Calculated properties

Compound & Space group & System & Theory & Work function φ [eV] \\
\hline
ZrS (zirconium monosulfide) & P4/nmm & (100) slab, 16.1 Å thick layer & rev-vdW-DF2 & 3.63 \\